Simulation summary

At the DFT (PBEsol) level, Zr2MnIr2CuAl2 (Fmm2) (under biaxial strain of +0.75% in the (100) plane) shows a DOS within ~0.4 eV of E_F of 0.540 states/eV per atom, an elastic strain energy of 1.538 meV/atom and a mean in-plane stress (negative in compression) of 2.301 GPa.
According to DFT (PBEsol), MoO2 (Pa-3) (on the lattice of RuO2) (remark: doubtful) has a longitudinal wave speed c_L in a polycrystal of 7.925 km/s, a transverse wave speed c_T in a polycrystalline solid of 3.430 km/s and a Debye temperature from elastic constants of 548.2 K.
According to r2SCAN+D3(BJ), C15H10O2 (P-1) (remark: without LO-TO splitting) has a maximum zone-center phonon frequency (no LO-TO splitting) of 3231 1/cm.
At the DFT (PBEsol) level, Pb5Sn2S7 (Immm) shows a formation enthalpy of -0.52 eV atom⁻¹.
At the sX-LDA level, antifluorite potassium oxide shows a calculated band gap of 2.69 eV.
At the rVV10 level, carbon diselenide (Pa-3) (under 2 GPa pressure) shows an enthalpy relative to the P42/mnm phase of -17.27 meV/atom.
According to MACE-MPA-0 (machine-learned potential), In3CdBi (P21/m) (remark: doubtful; without LO-TO splitting) has a maximum zone-center phonon frequency (no LO-TO splitting) of 95 1/cm.
According to HSE06 hybrid DFT, TiRuSi (Pnma) (-4.5% biaxial strain in the (001) plane) has a calculated band gap of 0.00 eV.
According to DFT-LDA, calcium hexaboride (Pm-3m) has a Hill-averaged shear modulus G_H of 87.62 GPa, a Young's modulus (Voigt–Reuss–Hill average) of 222.6 GPa, an elastic tensor component C11 of 461.9 GPa, an elastic tensor component C12 of 11.32 GPa, an elastic tensor component C44 of 40.79 GPa and a Poisson's ratio (Hill) of 0.270. Measurements on it find a Young's modulus of 451 GPa (CaB6 type).
According to HSE06 hybrid DFT, NaAg3ZrSe2S2 (Cmm2) has a calculated minimum direct band gap of 2.672 eV and a median optical transition energy E_med of 6.138 eV.
According to MS-B86bl, MnPd2Li (Fm-3m) has a net magnetic moment μ of 1.16 Bohr magnetons per atom.
At the r2SCAN+SOC level, CaInSn4 (Immm) shows a DOS within ~0.2 eV of E_F of 0.435 states/eV per atom.